Within PET-OMat-S (machine-learned potential), TiNiLi$_2$S$_4$ (space group P2/m, #10) is found to have a lowest optical phonon at the zone centre (negative if imaginary) of -77.62 cm⁻¹.

Within PET-OMat-S (machine-learned potential), SnAs$_2$Se$_4$ (space group I$\bar{4}$m2, #119) is found to have a lowest optical phonon at the zone centre (negative if imaginary) of -148.0 cm⁻¹.

Within PBE, SiZrCN (space group P4/mmm, #123) is found to have a lowest optical phonon at the zone centre (negative if imaginary) of -272.4 cm⁻¹.

Within PBEsol, BiLiMg (space group P4/nmm, #129) is found to have a lowest optical phonon at the zone centre (negative if imaginary) of 46.66 cm⁻¹.

mercury(II) sulfide (space group P6$_3$mc, #186) (+2.25% biaxial strain in (0001), no Poisson relaxation) was studied in PET-MAD-S 1.6 (machine-learned potential), where its lowest optical phonon at the zone centre (negative if imaginary) equals 20.02 cm⁻¹.

tin monocarbide (space group P3m1, #156) was studied in PBE, where its lowest optical phonon at the zone centre (negative if imaginary) equals 63.71 cm⁻¹.

tungstia (space group Pm$\bar{3}$m, #221) (-0.75% (110) biaxial strain) was studied in rVV10, where its lowest optical phonon at the zone centre (negative if imaginary) equals -263.6 cm⁻¹.

Within MACE-MPA-0 (machine-learned potential), ordered InP$_{0.5}$As$_{0.25}$Sb$_{0.25}$ (space group P$\bar{4}$m2, #115) (external pressure of 8 GPa) is found to have a lowest optical phonon at the zone centre (negative if imaginary) of 35.11 cm⁻¹.

Within LDA, Ga$_2$BP$_3$ (space group Cc, #9) is found to have a lowest optical phonon at the zone centre (negative if imaginary) of 100.1 cm⁻¹, a mean electronic relative permittivity of 11.08 and a long-wavelength refractive index (mean over directions) of 3.328.

ordered Zr$_{0.5}$Ti$_{0.5}$Si (space group Pmmn, #59) was studied in PET-OMAD-S (machine-learned potential), where its lowest optical phonon at the zone centre (negative if imaginary) equals -77.65 cm⁻¹.

Within PBE+D3(BJ), chromous fluoride (space group P2$_1$/c, #14) (-1.2% (100) biaxial strain) is found to have a lowest optical phonon at the zone centre (negative if imaginary) of 66.71 cm⁻¹.

Within r2SCAN+rVV10, Sc$_2$YN$_3$ (space group P$\bar{3}$m1, #164) is found to have a lowest optical phonon at the zone centre (negative if imaginary) of 151.7 cm⁻¹.

Within PET-OMat-S (machine-learned potential), Cu$_3$Ir (space group Fm$\bar{3}$m, #225) is found to have a lowest optical phonon at the zone centre (negative if imaginary) of 141.6 cm⁻¹.

ordered Zn$_{0.25}$Cd$_{0.75}$Se (space group I$\bar{4}$2m, #121) (uniaxially strained by -2.4% along [110], zero transverse strain) was studied in PBE+D3(BJ), where its lowest optical phonon at the zone centre (negative if imaginary) equals 29.91 cm⁻¹.

ordered HgSe$_{0.5}$Te$_{0.5}$ (space group R3m, #160) was studied in AM05, where its lowest optical phonon at the zone centre (negative if imaginary) equals 24.61 cm⁻¹.

Within PBEsol, delta-TiH2 (space group Fm-3m) is found to have a lowest optical phonon at the zone centre (negative if imaginary) of 1162 cm⁻¹.

ordered ZnBr$_{1.5}$I$_{0.5}$ (space group P$\bar{6}$m2, #187) was studied in LDA, where its lowest optical phonon at the zone centre (negative if imaginary) equals -42.05 cm⁻¹.

Within r2SCAN, NiRuSi$_2$ (space group P4/mmm, #123) is found to have a lowest optical phonon at the zone centre (negative if imaginary) of 123.5 cm⁻¹.

K3Cl2Br (space group I4/mmm) (+3% uniaxial strain along [110]) was studied in PBE, where its lowest optical phonon at the zone centre (negative if imaginary) equals 40.22 cm⁻¹.

A sheet of Sb$_2$Se$_2$Te (biaxial in-plane strain ε = +3%) was studied in PBE, where its lowest optical phonon at the zone centre (negative if imaginary) equals 39.30 cm⁻¹.

SnSi$_5$Ge$_6$ (space group Pm, #6) was studied in GFN1-xTB (tight binding), where its lowest optical phonon at the zone centre (negative if imaginary) equals 36.81 cm⁻¹.

BiLi$_2$F$_5$ (space group I4/m, #87) was studied in SevenNet-l3i5+D3(BJ) (machine-learned potential), where its lowest optical phonon at the zone centre (negative if imaginary) equals -64.02 cm⁻¹.

AlLu$_2$LaO$_6$ (space group Pmn2$_1$, #31) was studied in MACE-MPA-0 (machine-learned potential), where its lowest optical phonon at the zone centre (negative if imaginary) equals 38.08 cm⁻¹.

Within PET-MAD-S 1.6 (machine-learned potential), Sn$_2$Sr (space group P6/mmm, #191) is found to have a lowest optical phonon at the zone centre (negative if imaginary) of 47.63 cm⁻¹.